Simulation summary

Ac2TeSe [R-3m] by r2SCAN+rVV10 -> incompressibility 62 GPa
Ag [#164] by r2SCAN+rVV10 -> incompressibility 91 GPa; vs expt.: Ag (fcc, Fm-3m): bulk modulus 101 GPa (298 K)
Ga1 Ge3 Ir3 Pt1 [#6] by r2SCAN meta-GGA -> incompressibility 163 GPa
Hf3 Nb2 Sb3 [#129] by r2SCAN meta-GGA -> incompressibility 121 GPa
Ca1 Cd1 F6 Pb1 [#164] by r2SCAN+rVV10 -> incompressibility 94 GPa
HfZr4Ge3 [I4/mcm] by GGA-PBEsol -> incompressibility 134 GPa
Ba3 O4 Zn1 [#26] by r2SCAN meta-GGA -> incompressibility 65 GPa
Nb3Ge [P1] by r2SCAN meta-GGA -> incompressibility 180 GPa